Al diffusion along the Σ11 (113)[1-10] symmetric tilt grain boundary in fcc Rh by RPBE (remark: the same calculation in r2SCAN missed its lab check) => activation enthalpy of diffusion in the [1-10] direction, including any defect formation enthalpy 2.19 eV, activation enthalpy of diffusion in the [33-2] direction, including any defect formation enthalpy 2.87 eV, activation energy in the easiest direction minus the bulk value -1.02 eV, effective boundary activation energy with segregation, Q_gb + E_seg, minus the bulk activation energy (lowest-Q direction) -1.12 eV